Computed values

the reaction NH3* → NH2* + H* on Mo(110) precovered with 3.6 Br per nm², 1.12 nm² cell
functional: harmonic transition-state theory on rev-vdW-DF2
remark: this method missed its lab check on clean surfaces' barriers
log10 k_fwd (s⁻¹) at 200 °C: 6.4
log10 k_fwd (s⁻¹) at 300 °C: 7.5
log10 k_fwd (s⁻¹) at 400 °C: 8.2
log10 of the reverse rate coefficient in s⁻¹ per surface site at 300 °C, for unit coverages of the reacting species: 0.2

N_Ru defect 2.1 Å beneath the Al/Ru-terminated (110) surface of RuAl, N relaxes off the site
functional: rev-vdW-DF2
height of the nitrogen atom over the uppermost atoms of the pristine surface: -0.82 Å
N offset from the lattice site: 2.33 Å
nearest N–Al separation: 1.90 Å
nearest N–Ru separation: 1.98 Å
QTAIM charge of N: -1.57 e
maximal displacement magnitude among host atoms: 0.57 Å

reaction Ru(acac)2(CO)2* → Ru(acac)2(CO)* + CO* on Ru/Si-terminated CsCl-type RuSi(110), acac: acetylacetonate
functional: r2SCAN+rVV10//rev-vdW-DF2
remark: the same calculation in rev-vdW-DF2 missed its lab check
intrinsic activation energy of the surface step, from the adsorbed reactant: 0.24 eV
apparent activation energy relative to the gas-phase reactant: -0.95 eV

the reaction RhO(Cp)* → Rh(Cp)* + O* on Rh(211)
functional: harmonic transition-state theory on rev-vdW-DF2
remark: this method missed its lab check on barriers; a bond is so stretched that an adsorbate may be little more than its pieces; the barrier may be far too high, as the path may not begin at the reactant's lowest pose
log10 k_fwd (s⁻¹) at 200 °C: 7.1
log10 k_fwd (s⁻¹) at 300 °C: 8.2
log10 k_fwd (s⁻¹) at 400 °C: 8.9

gaseous LuMe⁺, doublet, cation of: methyllutetium
functional: ωB97X-D3(BJ)
zero-point energy: 0.908 eV
smallest harmonic wavenumber: 414 cm⁻¹
maximum harmonic vibrational wavenumber: 3104 cm⁻¹

low-density a-InGaZnO4 (ρ = 4.75 g/cm³), O atom (bonded to 2 Ga and 1 Zn; 2.91 Å from the defect) at an O vacancy (charge 0; the missing O was bonded to 2 In and 1 Ga; nearest metals Ga at 1.4 Å, In at 1.7 Å, In at 2.3 Å, Ga at 3.3 Å and Zn at 3.8 Å)
functional: r2SCAN
remark: not checked against measurements; a learned potential made the glass; with the core hole its sign may differ
initial-state O 1s binding energy relative to the average for oxygen in the defect-free film: 0.00 eV
change in the atom's initial-state O 1s binding energy on introducing the defect: 0.14 eV

one Ru atom filling a single Co vacancy 0.7 Å beneath the Si-terminated (111) facet of CoSi2
functional: rev-vdW-DF2
remark: this method missed its lab check on pure metals; the thin clean slab is slightly more stable with its upper planes slid
substitution energy of Ru for Co relative to solid Ru and ferromagnetic bulk Co: 0.47 eV

5-layer stack of BN in Ab Bc Cb Bc Ab stacking, sites lettered from the bottom, anions in capitals
functional: HSE06 on r2SCAN+rVV10 geometries
remark: not checked against measurements
⟨φ⟩_2 − ⟨φ⟩_1 (layer averages of the electrostatic potential at the atoms, numbered from the lowest layer): 132.4 mV
⟨φ⟩_3 − ⟨φ⟩_2 (layer averages of the electrostatic potential at the atoms, numbered from the lowest layer): 4.0 mV
⟨φ⟩_4 − ⟨φ⟩_3 (layer averages of the electrostatic potential at the atoms, numbered from the lowest layer): -4.0 mV
⟨φ⟩_5 − ⟨φ⟩_4 (layer averages of the electrostatic potential at the atoms, numbered from the lowest layer): -132.4 mV

hydroxylated monoclinic HfO2(-111) (2.3 terminal OH and 2.3 bridging OH per nm²) with adsorbed F2, coverage 0.76 per nm², intact
functional: rev-vdW-DF2//r2SCAN+rVV10
remark: not checked against measurements; at best metastable, as a reacted form is lower in r2SCAN+rVV10
adsorption energy, defined as E(adsorbate/surface) − E(surface) − E(free adsorbate): -0.25 eV

Al(Me-amd)Cl2* on mixed Al/Rh-terminated RhAl(110), Me-amd: N,N'-dimethylacetamidinate
functional: optB88-vdW//rev-vdW-DF2
remark: the same calculation in rev-vdW-DF2 missed its lab check on binding energies
ΔG_ads (harmonic approximation, 200 °C, 10 Pa): -0.22 eV
ΔG_ads (harmonic approximation, 300 °C, 10 Pa): 0.12 eV
ΔG_ads (harmonic approximation, 400 °C, 10 Pa): 0.45 eV

clean Pd(111), surface Pd atom (bonded to 9 Pd; level with the surface's top heavy atom; one of 16 alike)
functional: RPBE ΔSCF on r2SCAN+rVV10 geometries
Pd 3d5/2 binding energy (referenced to the Fermi level, calibrated to one measured line): 334.80 eV
Pd 3d5/2 chemical shift referenced to the substrate's own Pd 3d5/2 line: -0.28 eV

F atom transfer from adsorbed SiClF2 to the Si-terminated (112) surface of tetragonal WSi2, leaving SiClF*
functional: r2SCAN+rVV10//rev-vdW-DF2
remark: the same calculation in rev-vdW-DF2 missed its lab check; the surface itself rearranges
intrinsic activation energy of the surface step, from the adsorbed reactant: 0.33 eV

PSG with a cation fraction P/(P + Si) of 1/9 (model Si32P4O74), reaction Si-O + H2 → Si-H + H-O of one molecule with one Si-O bond, lowest found in a search over such bonds
functional: rev-vdW-DF2 on r2SCAN+rVV10 geometries
remark: barely checked against measurements; the glass is a bond-switching model; probably about 0.2 eV too low, to judge by coupled cluster on molecules
E(TS) − E(free molecule) − E(empty glass): 1.98 eV

surface reaction CH3C(C)CC(CH2)CH2_ads → CH3C(C)CC(CH)CH2_ads + H_ads on single-crystal Ru(10-15)
functional: r2SCAN+rVV10//rev-vdW-DF2
remark: not checked against measurements
ΔE_rxn (species adsorbed separately): -0.15 eV

amorphous phase of In-Ga-Zn-O with 4:2:3 cation stoichiometry, O atom (bonded to 1 Ga and 2 Zn; 2.64 Å from the defect) at interstitial H (charge +1; as a hydroxyl; nearest metals Zn at 2.5 Å, Zn at 2.5 Å, In at 2.5 Å, Ga at 2.8 Å and Ga at 2.8 Å)
functional: r2SCAN
remark: not checked against measurements; a learned potential made the glass; without the cell's charged background, about 0.2 eV higher per unit of positive charge; with the core hole its sign may differ
initial-state O 1s binding energy relative to the average for oxygen in the defect-free film: 0.10 eV
change in the atom's initial-state O 1s binding energy on introducing the defect: 0.05 eV

gaseous AuS⁺, triplet, cation of: gold monosulfide
functional: ωB97M-V//ωB97X-D3(BJ)
remark: the singlet is spin-contaminated, so the true gap is probably about twice this
ΔE_elec(singlet − triplet): 0.41 eV